Calculated properties

Formula & Space group & System & Method & Remark & Result \\
\hline
amorphous HfO2 with 6.7 OH per 100 Å² of surface & - & reaction C6H5S* + H* → PhSH at a full inhibitor layer of benzenethiol (bound by PhSH + OH* → C6H5S* + H2O; 4.2 per nm²), 1.19 nm² surface unit cell & ωB97M-V//r2SCAN+rVV10 & r2SCAN+rVV10 missed its lab check on layers' densities and losses; one patch of a glass that a learned potential made & activation barrier 0.77 eV; reaction energy (to the adsorbed products) 0.29 eV; reaction energy (to the separated products) 1.69 eV; desorption energy of the gaseous product 1.40 eV \\
electron-induced heterolytic dissociation Ru(C2H4)(CO)3 → Ru(C2H4)(CO)2⁻ + CO⁺ in the gas phase & - & - & r2SCAN-D4//ωB97X-D3(BJ) & not checked against measurements & thermochemical threshold energy at 0 K 14.02 eV \\
gaseous RuClBr2 & - & name: dibromochlororuthenium & B2GP-PLYP-D3(BJ)//ωB97X-D3(BJ) & not checked against measurements; a ground state's spin is unsure & adiabatic ionization energy 8.93 eV \\
SiO2 on the polar planes of SiC (4H polytype, model 2) & - & model's 3 C atoms bonded to three Si and one O in the 4H-SiC in a stack & PBEsol on HSE06 geometries & atoms' shifts narrowly missed their lab check; one small model of the interface & mean initial-state C 1s binding-energy shift (relative to the mean line inside the 4H-SiC) 1.60 eV; lowest initial-state C 1s binding-energy shift (relative to the mean line inside the 4H-SiC) 1.56 eV; highest initial-state C 1s binding-energy shift (relative to the mean line inside the 4H-SiC) 1.62 eV \\
H-terminated Si(111) (one H per surface Si) after addition of 2.6 HCl per nm² & - & recoil ejection of Cl from the surface, PKA: outermost Cl with 1 Cl–Si bond to the surface, direction: outward normal, cell: 1.15 nm², temperature: 0 K & r2SCAN molecular dynamics & not checked against measurements & outward kinetic energy left to the Cl3Si once it has escaped (estimated after a recoil of 3.997 eV) 0.05 eV; outward kinetic energy left to the Cl3Si once it has escaped (estimated after a recoil of 4.892 eV) 0.52 eV; outward kinetic energy left to the Cl3Si once it has escaped (estimated after a recoil of 6.16 eV) 0.64 eV; outward kinetic energy left to the Cl3Si once it has escaped (estimated after a recoil of 6.499 eV) 0.55 eV \\
CaF2-type cobalt disilicide & - & Nb at the Co position & RPBE & not checked against measurements & relaxation volume 13.2 Å³; slope of the formation energy with tensile biaxial strain in the (001) plane (minimum over orientations) -340 meV/%; slope of the formation energy with tensile biaxial strain in the (001) plane (maximum over orientations) 12 meV/%; slope of the formation energy with tensile strain under uniaxial stress along [100] (minimum over orientations) -104 meV/%; slope of the formation energy with tensile strain under uniaxial stress along [100] (maximum over orientations) 112 meV/% \\
SiCl3CH3 adsorbed on Si-terminated TiSi(210) (axes b < c < a) & - & - & rev-vdW-DF2 & this method missed its lab check & adsorption energy (negative if bound) -0.62 eV; formation energy (against CH4(g), SiH4(g), HCl(g) and H2(g)) -3.00 eV \\
reaction Mo((CH3)3CN)2(N(CH3)2)2* → Mo((CH3)3CN)2(N(CH3)2)* + N(CH3)2* on Si-terminated tetragonal MoSi2(112) & - & - & r2SCAN+rVV10//rev-vdW-DF2 & this method puts whole depositions too far uphill & reaction energy (each species adsorbed separately) -1.59 eV \\
(0001)-oriented β-Si3N4 covered by NH2 and NH species at respective areal densities of 6.0 and 6.0 per nm² & - & etch step (*N)2(*NH)SiF + HCl(g) + NH3(g) → (*N)2SiClF···*NH2 + NH3(g) (HCl adding across the Si-N back bond (to *NH), with NH3 as the proton's relay), 1.50 nm² supercell & RPBE//r2SCAN+rVV10 & r2SCAN+rVV10 missed its lab check on barriers; a higher saddle may lie on the way; the saddle covers only a later part of the step; the saddle covers only part of the step & reverse barrier (from an intermediate) 2.23 eV \\
a-Al2O3 (7.2 F/nm²) & - & surface Al atom (bonded to F and 3 O; 1.6 Å below the adsorbate-free surface's top heavy atom) beside intact adsorbed EtSH, surface coverage 0.90 nm⁻² & r2SCAN on r2SCAN+rVV10 geometries & one small patch, and a learned potential made the glass; the surface is metastable, as it has a lower form; a bond of the surface opens & Bader charge of Al (ground state) 2.50 e; Bader charge of Al (with the core hole, counting its charge) 2.95 e \\
clean monoclinic WO3(001) & - & ordered monolayer of the phosphonic acid C11H25O4P (R-PO(OH)2 → RPO3H* + H*, R = 11-hydroxyundecyl, H* on a surface anion), areal density 3.69 nm⁻², 2-molecule supercell & rev-vdW-DF2 & this kind of calculation missed its lab check; such changes were mostly too negative; protons moved, so the layer isn't quite the equation's product & change in work function on coating (the step in the vacuum level, with no band bending) -1.78 eV \\
a-Ga-Zn-O (cation ratio Ga:Zn = 1:1) & - & O atom (neighbours Ga at 1.83 Å (which has 3 O), Ga at 1.85 Å (4 O), Zn at 2.04 Å (4 O); 3.05 Å from the defect) at an O vacancy holding one H (charge 0; as H on metal; the missing O was bonded to 2 Ga and 1 Zn; nearest metals Ga at 1.8 Å, Ga at 2.0 Å, Zn at 2.4 Å, Ga at 3.6 Å and Ga at 3.7 Å) & r2SCAN & a learned potential made the glass; this form is never the stable one in HSE06 & net s spin on the atom (in its PAW sphere) 0.004 electrons; net p spin on the atom (in its PAW sphere) 0.048 electrons \\
amorphous In-Ga-Zn-O (In:Ga:Zn = 1:3:6) & - & O atom (bonded to 1 In, 1 Ga and 2 Zn at 1.87 to 2.24 Å) (the higher in coupling of 2 such), defect-free, melt-quenched sample 3 & r2SCAN with semicore states & such values missed their lab check; a learned potential made the glass & quadrupole coupling C_Q of ¹⁷O 2.81 MHz \\
cation-codoped polar orthorhombic HfO2 containing Lu (6.25% of cation sites) and Ta (6.25% of cation sites) & - & zero stress, one Hf28Lu2Ta2O64 special quasirandom structure (SQS) & LDA & not checked against measurements & lattice constant a 5.184 Å; lattice constant b 4.981 Å; lattice constant c 5.002 Å \\
polar orthorhombic (Pca21) ZrO2 with Mg on 3.12% of the cation sites and compensating vacancies on 1.56% of the O sites & - & (001) film at -3% biaxial strain, one quasi-random Zr31MgO63 cell, uniform polarization reversal with the polar and spacer layers swapping roles & PBEsol & the same calculation in r2SCAN+rVV10 missed its lab check; real films switch at far lower fields & intrinsic coercive field from the path's steepest slope (forward) 10.8 MV/cm; intrinsic coercive field from the path's steepest slope (backward) 8.0 MV/cm \\
amorphous In-Ga-Zn oxide (In:Ga:Zn = 4:1:1) & - & H atom (of a hydroxyl; nearest O at 0.977 and 1.87 Å; its O has Ga at 1.90 Å (which has 4 O), Zn at 2.10 Å (5 O)) at interstitial H (charge -1; as a hydroxyl; nearest metals Ga at 2.3 Å, In at 2.4 Å, In at 2.6 Å, Zn at 2.7 Å and In at 2.7 Å) & HSE06 on r2SCAN geometries & such values missed their lab check, which had only other elements; a learned potential made the glass; metals trap two of the electrons, and in HSE06 such forms are almost never as stable as charge +1 & quadrupole coupling C_Q of ²H 0.253 MHz; field-gradient asymmetry η 0.04 \\
IGZO (InGaZnO4) & P2/m & N–Si defect pair (N_O–Si_Ga), Ga and Zn ordered in rows, charge +1, spin 1/2, on the O site with 2 Ga and 2 Zn at a mean 2.03 Å, about C1 symmetry, nucleus: Zn with 4 O at 1.94 to 1.98 Å, 2.59 Å from the atom with the most spin & PBEsol on HSE06 geometries & - & quadrupole coupling eQVzz/h of ⁶⁷Zn -6.62 MHz; net spin on the atom (in its Voronoi cell) 0.019 electrons \\
Hacac adsorbed on Ru/Si-terminated CsCl-type RuSi(110) & - & Hacac: acetylacetone (enol) & RPBE//rev-vdW-DF2 & the same calculation in rev-vdW-DF2 missed its lab check & adsorption energy (negative if bound) 0.66 eV; formation energy (against CH4(g), H2O(g) and H2(g)) 6.77 eV \\
aqueous cleavage of the Si-O bond of C8H24O4Si4 (SMILES C[Si]1(C)O[Si](C)(C)O[Si:1](C)(C)[O:2][Si](C)(C)O1, between its mapped atoms) by acid hydrolysis with H3O⁺ & - & 3 extra explicit H2O, [etchant] = 1 M, associative pathway & ωB97M-V/SMD//B3LYP-D4 & this method missed its lab check; a structure keeps a stray imaginary mode; probably too high, as the hydronium must stay beside the bond & Gibbs energy of the first transition state relative to the separated reactants (Si-O forms and H transfer, 25 °C) 90.2 kJ/mol \\
monoclinic gallium oxide & - & vacant Ga site, 4-fold O-coordinated Ga site, mean distance 1.84 Å, total magnetic moment 1 μB for q = -2 and 0 μB for q = -3, metastable configuration for q = -2 & HISS & one charge is never the lowest (negative U); the carrier changes its orbital on the way; such barriers missed their lab check, and real ones can be far lower & classical capture barrier from the configuration-coordinate curves (electron capture at charge -2) 0.29 eV; Marcus capture barrier (electron capture at charge -2) 0.37 eV \\
O-deficient, Be-doped monoclinic Hf0.5Zr0.5O2 (P21/c), 9.38% of cation sites holding Be and 4.69% of O sites empty for charge neutrality & - & zero stress, one Zr15Hf14Be3O61 special quasirandom structure (SQS) & LDA & not checked against measurements & energy relative to the polar Pca21 phase -46.7 meV per formula unit \\
rhombohedral perovskite lanthanum aluminate & - & Si at the Al position, at the chemical-potential limit giving the lowest formation energy, Δμ(Si) = 0 eV, Δμ(Al) = -1.27 eV (elemental references) & r2SCAN with HSE06 band edges & not checked against measurements & formation energy with Fermi level at valence band top (charge +1) -3.08 eV; formation energy with Fermi level in mid gap -0.42 eV \\
gas-phase reaction HfI4 + SiH(NH2)3 → HfHI3 + SiI(NH2)3 & - & second reactant: a molecular model of a hydride on nitride; surface modeled: silicon nitride & r2SCAN-D4//ωB97X-D3(BJ) & not checked against measurements; the saddle lies below the separated products; another of the model's groups binds in the highest saddle, which may lie too low & activation enthalpy at 298 K (from separated reactants, singlet path) 14.0 kJ/mol \\
clean Cu(111) surface & - & reaction HfCp(NMe2)3 → Hf(C5H5)(NMe2)2* + NMe2* (HfCp(NMe2)3 = (cyclopentadienyl)tris(dimethylamido)hafnium) at a full inhibitor layer of acetic acid (bound by AcOH → C2H3O2* + ½ H2; 6.7 per nm²), less one molecule per cell,, 1.48 nm² supercell, gas pressure 10 Pa & transition-state theory on optB88-vdW//r2SCAN+rVV10 & not checked against measurements; a surface atom is drawn up, over an unknown barrier; from a constrained structure, not a true saddle; the inhibitors move aside, over an unknown barrier; with estimated vibrations & log10 of the rate constant of the reaction from the adsorbed state in s⁻¹ (250 °C) -0.7 \\